rhombohedral MgZnO2 (space group R3m) by mBJ -> calculated band-gap energy 3.45 eV; vs experiment: Mg0.5Zn0.5O (alloy): band gap = 4.5 eV (film, metastable solid solution)
Zr3N4 (space group Fd-3m) by WC -> calculated band-gap energy 0.46 eV; vs experiment: Zr3N4 (cubic (c-Zr3N4), I-43d): band gap = 1.6 eV
trigonal Zn4SeTe3 (space group P3m1) by DFT-PBEsol -> calculated band-gap energy 0.61 eV
GeSb2SeTe3, sheet, -2.4% biaxial strain in its plane by PW91 -> calculated band-gap energy 0.51 eV
wurtzite GaAs (space group P63mc) by GW (G0W0 from PBE) -> calculated band-gap energy 0.93 eV; vs experiment: GaAs (phase not stated): band gap = 1.43 eV (E0 gap)
CaIn (space group Pm-3m), -2% uniaxial strain along [111] by PW91 -> calculated band-gap energy 0.00 eV
Bi3SbS6, 2D sheet by LAK -> calculated band-gap energy 1.46 eV
tetragonal SnSiO4 (space group I-4), on the lattice of GeSiO4 by PBE0 -> calculated band-gap energy 5.76 eV
triclinic Sc8InGaAl2N12 (space group P-1) by DFT-r2SCAN -> calculated band-gap energy 1.16 eV
trigonal TiTaW2 (space group P-3m1), +2% uniaxial strain along [11-20], other dimensions held by DFT-PBEsol -> calculated band-gap energy 0.00 eV
rock-salt NaCl (space group Fm-3m) by vdW-DF-C09 -> calculated band-gap energy 5.23 eV; vs experiment: band gap = 9.0 eV
hexagonal HgCdS2 (space group P63mc) by PBE+D3 -> calculated band-gap energy 0.23 eV
Sr2MgWO6 (space group Fm-3m), +3.6% biaxial strain in the (001) plane by HSE06@PBE -> calculated band-gap energy 4.47 eV; vs experiment: unstrained Sr2MgWO6 (I4/m): optical gap = 3.6 eV (onset of absorption, approximate)
GaAl5P6 (space group P3m1) by HSE06@PBE -> calculated band-gap energy 2.23 eV
orthorhombic KLaCrO3 (space group Imm2), on the lattice of KYCrO3 by DFT-PBE -> calculated band-gap energy 0.00 eV
monoclinic TiHf2NbO8 (space group C2/m) by DFT-r2SCAN -> calculated band-gap energy 0.00 eV